* Co6MoTa [P4/mmm], Ti-for-Ta substitution (TiTa), sublattice concentration 1/4: PET-MAD-S 1.6 (machine-learned potential) substitution energy E_sub -0.29 eV
* Rb7CsO4 [R3m]: GGA-PBEsol E_form -0.96 eV per atom
* Ni2GeSi(010) [Pmc2_1], 5.7 Å slab: GGA-PBE average nearest-neighbor distance ⟨d_NN⟩ 2.282 Å, film thickness (nucleus to nucleus) 4.185 Å, shortest interatomic contact 2.239 Å
* VTiSi4(001) [P2/c], 5.8 Å slab: MS2 work function Φ 4.71 eV
* MoW2NbSe8 [Pmm2], neutral Nb self-interstitial (Nb_i), vs. pure elements, 24 atoms/cell: rev-vdW-DF2 (remark: doubtful: the cells may differ in a second way, such as a distortion that only some of them made, so their differences needn't come from the stated change) E_form 1.10 eV
* SnGeS2TeSe, sheet: GGA-PBEsol work function Φ 5.27 eV
* CdCl2 [R-3m], sheet, 1 layer: PBEsol+D3(BJ) (remark: doubtful: it includes the strain energy of another functional's geometry) E_form -1.11 eV per atom
* BiBa3Na3P2 [P-6]: LDA hole eff. mass (directional harmonic avg.) 0.202 m_0, maximum zone-centre vibrational frequency of the computational cell 188.8 1/cm
* TaNbN [P3m1], neutral N vacancy, 27-atom cell: GGA-PBEsol avg. 1NN radial relaxation around the defect (+ outward, − inward) 0.036 Å, maximum host-atom displacement 0.048 Å
* hcp copper(10-11), 9.8 Å slab: LDA N(E) within ~0.2 eV of E_F 0.352 states/eV per atom
* delafossite YCuO2(11-20) [R-3m], 3.5 Å slab: GGA-PBEsol average nearest-neighbor distance ⟨d_NN⟩ 1.869 Å, film thickness (nucleus to nucleus) 1.870 Å, shortest interatomic contact 1.789 Å
* Al2NiNb [I-4m2]: GGA-PBEsol N(E) within ~0.2 eV of E_F 0.850 states/eV per atom, Fermi velocity averaged over the Fermi surface 2.885 10⁵ m/s, Hill shear modulus 48.79 GPa, E_VRH 132.2 GPa, elastic constant C11 192.1 GPa, elastic constant C12 160.8 GPa